Compound & System & Functional & Remark & C_Q(¹⁷O) [MHz] \\
\hline
amorphous indium-gallium oxide (2:1 In:Ga) & O atom (bonded to 3 Ga; 2.74 Å from the defect) at an O vacancy holding one H (charge -1; as H on metal; the missing O was bonded to 2 In and 2 Ga; nearest metals In at 1.9 Å, Ga at 1.9 Å, Ga at 2.1 Å, In at 2.6 Å and Ga at 3.5 Å) & LAK on r2SCAN geometries & such values missed their lab check; a learned potential made the glass; metals trap two of the electrons, and in HSE06 such forms are almost never as stable as charge +1 & 4.81 \\